HfZr2S2Te3Se [Cm], Cm order with 38% unlike pairs by PET-MAD-S 1.6 (machine-learned potential) (remark: doubtful: it includes the strain energy of another functional's geometry) => energy relative to the Cm ordering with 44% unlike pairs -4.811 meV atom⁻¹
Ga2AlP3 [Cm], ordered Cm structure with 39% unlike-atom pairs by PET-OMat-S (machine-learned potential) => energy relative to the Cm ordering with 44% unlike pairs -0.189 meV atom⁻¹
In4Se5S3 [Cm], Cm order with 40% unlike pairs by vdW-DF2 (remark: doubtful: it includes the strain energy of another functional's geometry) => energy relative to the Cm ordering with 44% unlike pairs -7.794 meV atom⁻¹
Ga2AlN3 [Cm], Cm order with 39% unlike pairs by r2SCAN => energy relative to the Cm ordering with 44% unlike pairs -0.709 meV atom⁻¹